γ-CuTi-type TiAg, neutral Ti vacancy (V_{Ti}), titanium chemical potential at its upper limit by r2SCAN (remark: ends as Ag on Ti's site beside a vacancy of Ag) => ΔM_net 0.0 Bohr magnetons
Cu₂BeSiS₄ (#121), neutral Be vacancy (V_{Be}), beryllium chemical potential at its upper limit by r2SCAN (remark: ends as Cu on Be's site beside a vacancy of Cu) => ΔM_net 0.0 Bohr magnetons
Sr₂AuN (#63), neutral Sr vacancy (V_{Sr}), Wyckoff position 4c at (0, 0.29, 0.25), Sr-rich limit by r2SCAN (remark: ends as Au on Sr's site beside a vacancy of Au) => ΔM_net 0.0 Bohr magnetons
η′-Cu₆Sn₅, neutral Sn vacancy (V_{Sn}), Wyckoff 4e, x = 0, y = 0.8, z = 0.25, tin-rich growth conditions by r2SCAN (remark: ends as Cu on Sn's site, 4.7 Å from a vacancy of Cu) => ΔM_net 0.0 Bohr magnetons
full-Heusler Ni₂MnAl, neutral Al vacancy (V_{Al}), aluminum chemical potential at its upper limit by r2SCAN (remark: ends as Ni on Al's site beside a vacancy of Ni) => ΔM_net 1.1 Bohr magnetons
Nb₃Au₂ (#139), neutral Nb vacancy (V_{Nb}), Wyckoff 4e, x = 0, y = 0, z = 0.4, niobium-rich growth conditions by r2SCAN (remark: ends as Au on Nb's site beside a vacancy of Au) => ΔM_net 0.0 Bohr magnetons
CuPt-ordered InAs₀.₅P₀.₅, neutral In vacancy (V_{In}), lattice site 3a (0 0 0), μ_In at the In-rich limit by r2SCAN+rVV10 (remark: ends as As on In's site beside a vacancy of As) => ΔM_net 0.9 Bohr magnetons
Cu6ZnO8 (Fm-3m), neutral Zn vacancy, Zn-rich by r2SCAN (remark: ends as Cu on Zn's site beside a vacancy of Cu) => ΔM_net -0.4 Bohr magnetons
Cr₂Al (#139), neutral Al vacancy (V_{Al}), aluminum chemical potential at its upper limit by r2SCAN (remark: ends as Cr on Al's site beside a vacancy of Cr) => ΔM_net 0.3 Bohr magnetons
MoRu₇ (#187), neutral Mo vacancy (V_{Mo}), molybdenum chemical potential at its upper limit by r2SCAN (remark: ends as Ru on Mo's site beside a vacancy of Ru) => ΔM_net 0.0 Bohr magnetons
LaYPd₂Ga₂ (#164), neutral Pd vacancy (V_{Pd}), palladium chemical potential at its upper limit by r2SCAN (remark: ends as Ga on Pd's site beside a vacancy of Ga) => ΔM_net 0.0 Bohr magnetons
3R-AgScO₂, neutral Sc vacancy (V_{Sc}), scandium chemical potential at its upper limit by r2SCAN (remark: ends as Ag on Sc's site beside a vacancy of Ag) => ΔM_net 1 Bohr magnetons
MgHg2Cd2Se5 (I-4m2), neutral Mg vacancy, Mg-rich by r2SCAN+rVV10 (remark: ends as Cd on Mg's site, 4.2 Å from a vacancy of Cd) => ΔM_net 0.0 Bohr magnetons
chalcopyrite ZnSiAs₂, neutral Si vacancy (V_{Si}), silicon chemical potential at its upper limit by r2SCAN (remark: ends as As on Si's site beside a vacancy of As) => ΔM_net 0.0 Bohr magnetons
Sr₆BiAl(BO₃)₆ (#148), neutral Bi vacancy (V_{Bi}), bismuth chemical potential at its upper limit by r2SCAN (remark: ends as Sr on Bi's site beside a vacancy of Sr) => ΔM_net 1 Bohr magnetons
Cr₄AlB₆ MAB phase, neutral Al vacancy (V_{Al}), aluminum chemical potential at its upper limit by r2SCAN (remark: ends as Cr on Al's site, 4.2 Å from a vacancy of Cr) => ΔM_net -1.9 Bohr magnetons
Ti₂AlC MAX phase (#194), neutral Ti vacancy (V_{Ti}), titanium chemical potential at its upper limit by r2SCAN (remark: ends as Al on Ti's site beside a vacancy of Al) => ΔM_net 0.0 Bohr magnetons
Zr5ZnSn3 (P63/mcm), neutral Sn vacancy, Sn-rich by r2SCAN (remark: ends as Zn on Sn's site beside a vacancy of Zn) => ΔM_net 0.0 Bohr magnetons
MoPt (Pmma), neutral Pt vacancy, Pt-rich by r2SCAN (remark: ends as Mo on Pt's site, 4.8 Å from a vacancy of Mo) => ΔM_net 0.0 Bohr magnetons
Y3ScCu4 (P4/mmm), neutral Sc vacancy, Sc-rich by r2SCAN (remark: ends as Y on Sc's site beside a vacancy of Y) => ΔM_net 0.0 Bohr magnetons
Sr9Cu2Zn4O14 (C2/m), neutral Zn vacancy, site 4i at 0.39 0 0.8, Zn-rich by r2SCAN (remark: ends as Cu on Zn's site, 4.7 Å from a vacancy of Cu) => ΔM_net 0.0 Bohr magnetons
AgBi₆S₉ (#12), neutral Ag vacancy (V_{Ag}), silver chemical potential at its upper limit by r2SCAN+rVV10 (remark: ends as Bi on Ag's site, 4.6 Å from a vacancy of Bi) => ΔM_net 0.0 Bohr magnetons
ordered Zr₀.₇₅Ti₀.₂₅N (#166), neutral Ti vacancy (V_{Ti}), titanium chemical potential at its upper limit by r2SCAN (remark: ends as Zr on Ti's site beside a vacancy of Zr) => ΔM_net 0.0 Bohr magnetons
Pd₅ZnSe (#123), neutral Zn vacancy (V_{Zn}), zinc chemical potential at its upper limit by r2SCAN (remark: ends as Pd on Zn's site beside a vacancy of Pd) => ΔM_net 0.0 Bohr magnetons